Calculated properties

Ru8V [I4/mmm, tetragonal] was studied in DFT-LDA, where its mean density of states in a window of roughly ±0.2 eV centred on EF equals 1.194 states/eV per atom.
Within DFT (r2SCAN), KLaHf2O6 [Amm2] (started as Amm2) is found to have a formation energy from the elements of -3.65 eV/atom.
Within MS2, monoclinic Ba2BiO6Ta (remark: doubtful: it includes the strain energy of another functional's geometry) is found to have a formation energy from the elements of -2.69 eV/atom.
CoIn2 [Fm-3m, cubic] (on the lattice of PdIn2) was studied in SCAN, where its mean density of states in a window of roughly ±0.2 eV centred on EF equals 0.388 states/eV per atom, its average Fermi velocity equals 9.564 10⁵ m/s, its spin polarisation near the Fermi level equals -12.66 % and its largest atomic spin magnetic moment equals 1.912 Bohr magnetons.
CW [I4_1/amd, tetragonal] (on the lattice of WB) was studied in DFT (r2SCAN), where its mean density of states in a window of roughly ±0.2 eV centred on EF equals 0.409 states/eV per atom.
BCCr4 [I422, tetragonal] (+1.6% biaxial strain in the (001) plane) was studied in hybrid DFT (HSE06), where its mean density of states in a window of roughly ±0.2 eV centred on EF equals 0.487 states/eV per atom.
AsSbSeTe2 [R3m, rhombohedral] was studied in r2SCAN+D3(BJ), where its atomic volume equals 28.4 Å³ per atom.
AuInSe2 [I-42d] was studied in PET-MAD-S 1.6+D3(BJ) (machine-learned potential), where its frequency of the lowest Γ-point optical mode (negative values denote imaginary frequencies) equals -35.59 1/cm.